O6 Sb1 Tl1 U1 (Imma) / r²SCAN / electron effective mass along [010] 11 m₀ / electron effective mass along [100] 20 m₀
C2H8NNaO6P2 (P-1) / r2SCAN+rVV10 / electron m* at 26° relative to [101] 0.71 m₀ / electron m* at 7° relative to [110] 0.76 m₀ / electron m* at 12° relative to [1−1−1] 1.0 m₀
Cu3 P11 (Cm) / r²SCAN / electron effective mass along a direction 11° from [100] 0.48 m₀ / electron effective mass at 11° from c* 0.53 m₀ / electron effective mass along [010] 1.3 m₀
Cl8 Fe2 Hg1 (C2/m) / r2SCAN+U+rVV10 / electron m* at 27° relative to [10−1] 23 m₀ / electron effective mass along [010] 36 m₀ / electron m* at 12° relative to [101] 40 m₀
Mo2 S1 Se3 (P3m1) / r2SCAN+rVV10 / in-plane electron effective mass m*ab 0.51 m₀ / conduction-band effective mass along c 9.4 m₀
Cd1 Cl6 Hf1 (P-31c) / r2SCAN+rVV10 / in-plane electron effective mass m*ab 2.4 m₀
C20H22Br2N2O2 (P-1) / r2SCAN+rVV10 / electron m* at 9° relative to [101] 0.86 m₀ / electron effective mass along a direction 20° from [100] 3.2 m₀
Au1 Cl1 O1 (R-3) / r²SCAN / in-plane electron effective mass m*ab 1.6 m₀ / conduction-band effective mass along c 0.79 m₀
Br1 Cs1 Hg1 (Fmmm) / r2SCAN+rVV10 / electron effective mass along [100] 0.20 m₀ / electron effective mass along [010] 0.80 m₀ / conduction-band effective mass along c 3.2 m₀
Am2 B2 Mg1 O6 (C2/m) / r²SCAN / electron effective mass along a direction 17° from [100] 1.7 m₀ / electron effective mass perpendicular to that direction 0.84 m₀
Ag1 Fr1 Pu1 S3 (Cmcm) / r2SCAN+rVV10 / electron effective mass along [100] 3.5 m₀ / conduction-band effective mass along c 9.4 m₀
F1 La1 S1 (P63/mmc) / r²SCAN / in-plane electron effective mass m*ab 0.59 m₀ / conduction-band effective mass along c 0.42 m₀
RbReCl4 (Cmcm) / r2SCAN+rVV10 / conduction-band effective mass along c 5.4 m₀ / electron effective mass along [100] 7.6 m₀
Ca2 O7 Ru2 (Ima2) / r²SCAN / conduction-band effective mass along c 0.55 m₀ / electron effective mass along [100] 3.2 m₀ / electron effective mass along [010] 25 m₀
O6 Ta1 Ti1 Y1 (P21/c) / r²SCAN / electron effective mass along a direction 9° from [100] 3.5 m₀ / electron effective mass at 9° from c* 10 m₀
Cu1 F5 Li1 (C2/c) / r²SCAN / [101]-direction electron mass 0.67 m₀ / [10−1]-direction electron mass 2.7 m₀ / electron effective mass along [010] 19 m₀
F6 Rb3 Tl1 (I4/mmm) / r²SCAN / in-plane electron effective mass m*ab 0.64 m₀ / conduction-band effective mass along c 0.74 m₀
Au1 Se1 Tl1 (Pmma) / r2SCAN+rVV10 / electron effective mass along [100] 0.10 m₀ / electron effective mass along [010] 0.15 m₀ / conduction-band effective mass along c 0.28 m₀
Ba2 O8 Ti3 (C2/m) / r²SCAN / electron effective mass along [010] 1.4 m₀ / electron mass 9° off the c-axis 5.8 m₀ / effective electron mass at 9° to the a* axis 22 m₀
Be1 Br4 Cu2 (I-42m) / r²SCAN / in-plane electron effective mass m*ab 0.29 m₀ / conduction-band effective mass along c 0.30 m₀
K1 O6 Se2 Tl3 (C2/m) / r²SCAN / electron effective mass along [010] 0.55 m₀ / electron effective mass along a direction 8° from [100] 0.74 m₀ / electron effective mass at 8° from c* 1.5 m₀
C16H12CdN6O4 (C2/c) / r2SCAN+rVV10 / electron mass 5° off the c-axis 6.3 m₀ / effective electron mass at 5° to the a* axis 18 m₀ / electron effective mass along [010] 25 m₀
Cd1 Hg1 S2 (Pnma) / r2SCAN+rVV10 / conduction-band effective mass along c 0.091 m₀ / electron effective mass along [010] 0.10 m₀ / electron effective mass along [100] 0.11 m₀
C14H14Br2O2Se (P-1) / r2SCAN+rVV10 / [101]-direction electron mass 2.1 m₀ / electron m* at 24° relative to [10−1] 19 m₀
Li1 Mo1 O6 P1 (Pbcn) / r²SCAN / electron effective mass along [100] 2.4 m₀ / conduction-band effective mass along c 4.6 m₀ / electron effective mass along [010] 13 m₀
LiTlHfCl6 (P-31c) / r2SCAN+rVV10 / in-plane electron effective mass m*ab 1.8 m₀ / conduction-band effective mass along c 1.1 m₀
Ca2SnSe4 (Cmmm) / r2SCAN+rVV10 / conduction-band effective mass along c 0.25 m₀ / electron effective mass along [010] 0.30 m₀ / electron effective mass along [100] 0.39 m₀
Cl6 K1 Pb2 Rb1 (Amm2) / r2SCAN+rVV10 / electron effective mass along [100] 0.19 m₀ / conduction-band effective mass along c 1.4 m₀ / electron effective mass along [010] 1.5 m₀
B36 C1 Sc2 Si9 (Cm) / r²SCAN / electron m* at 25° relative to [101] 0.74 m₀ / electron effective mass along [010] 0.80 m₀ / [10−1]-direction electron mass 1.2 m₀
I1 La1 N1 (C2/m) / r2SCAN+rVV10 / electron effective mass along [010] 0.71 m₀ / electron effective mass along a direction 4° from [100] 2.5 m₀ / electron effective mass at 4° from c* 9.2 m₀
Ga1 Na1 O5 Te1 (C2/c) / r²SCAN / electron effective mass along [010] 0.39 m₀ / electron effective mass at 16° from c* 0.40 m₀ / electron effective mass along a direction 16° from [100] 0.43 m₀
C4H12BN (P-1) / r2SCAN+rVV10 / electron m* at 30° relative to [1−11] 0.81 m₀ / electron m* at 16° relative to [011] 2.3 m₀ / electron m* at 22° relative to [11−1] 2.9 m₀